Mn2Sc (Fd-3m) by r2SCAN (remark: doubtful: the run may have ended in a false, metastable or unconverged electronic or spin state) => net magnetic moment 0.62 μB per atom
C14H20CuF12N2O2 (P2/c), at 1.5 GPa by r2SCAN => net magnetic moment 0.02 μB per atom
V2Co3Pd (C2) by PBEsol => net magnetic moment 0.26 μB per atom
MnGa2BiO8 (Cmmm), on the lattice of MnGa2SbO8 by HSE06 => net magnetic moment 0.17 μB per atom
AgGdSe2 (I41md), 6 GPa by HSE12 => net magnetic moment 1.75 μB per atom
Al2MnNbPt4 (P4/mmm) by r2SCAN (remark: not the ground state) => net magnetic moment 0.00 μB per atom
Au5Co2Si (Pbam) by HISS => net magnetic moment 0.45 μB per atom
InNi4U (F-43m) by PBEsol => net magnetic moment 0.00 μB per atom
Fe4NiPd2Rh (P4/mmm) by PBEsol => net magnetic moment 1.63 μB per atom
Co2FeMnNi4 (Pmm2), biaxial ε∥ = -3%, (001) plane by r2SCAN => net magnetic moment 1.58 μB per atom
Co4Ti3V (P4/mmm) by r2SCAN => net magnetic moment 0.59 μB per atom
Zr3Cr2C2N3 (R3m) by r2SCAN => net magnetic moment 0.51 μB per atom
CaMnF6 (P312) by SCAN => net magnetic moment 0.38 μB per atom
F6FeMo (R-3), constrained to the CuMoF6 lattice by AM05 => net magnetic moment 0.80 μB per atom
GaMn4Nb4Ni4Tl3 (P-43m) by r2SCAN (remark: not the ground state) => net magnetic moment 0.71 μB per atom
C10H14FeN4O12 (P-1), 2 GPa by r²SCAN+rVV10 => net magnetic moment 0.10 μB per atom
AlFe6Si (P4/mmm) by r2SCAN => net magnetic moment 1.81 μB per atom [measured: Fe3Al0.5Si0.5 (alloy): saturation moment per atom = 1.38 μB (10 K, spontaneous magnetisation, vibrating sample magnetometer)]
Co3Mn2NiPt2 (I-4m2) by r2SCAN => net magnetic moment 1.80 μB per atom
CoCu4In (F-43m) by r2SCAN (remark: doubtful: the cells may be in different spin or electronic states, so their differences needn't come from the stated change) => net magnetic moment 0.29 μB per atom
MnNbRh2 (P4/mmm), constrained to the MnVRh2 lattice by PBEsol => net magnetic moment 0.73 μB per atom
europium oxybromide (P4/nmm), under uniaxial strain of +2.4% in the [001] direction by MGGAC => net magnetic moment 2.00 μB per atom
Mn3N2 (I4/mmm), -1% biaxial strain in the (001) plane by PBEsol (remark: not the ground state) => net magnetic moment 1.28 μB per atom
CrAsSiO (Pmmn), spins up-down-up-down by MS0 => net magnetic moment 0.00 μB per atom
CaInVF6 (P312), +1% uniaxial strain along [0001] by BLYP => net magnetic moment 0.22 μB per atom
L12 Co3Ti (Pm-3m), biaxial ε∥ = +3%, (110) plane by WC => net magnetic moment 0.68 μB per atom
S2Se6Sn3V (P3m1) by rev-vdW-DF2 => net magnetic moment 0.09 μB per atom
MnSb2Ti (P-3m1), two-up, one-down spin sequence by MS-B86bl => net magnetic moment 0.34 μB per atom
Al3CoNi2Ru2 (R3m), under uniaxial strain of +3% in the [1-100] direction by LDA => net magnetic moment 0.27 μB per atom
cubic perovskite BaO3V, under uniaxial strain of +3% in the [111] direction by LDA (remark: doubtful) => net magnetic moment 0.00 μB per atom
Fe2Mn3NiPt2 (Pmm2) by PBEsol => net magnetic moment 1.62 μB per atom
MnPtSe4 (C2/m) by HSE06 => net magnetic moment 0.50 μB per atom
spinel cobalt ferrite, 3 GPa by PBEsol (remark: doubtful: two programs disagree under PBEsol) => net magnetic moment 0.71 μB per atom [measured: CoFe2O4 (spinel, Fd-3m) at ambient pressure: saturation moment per atom = 0.524 μB (0 K)]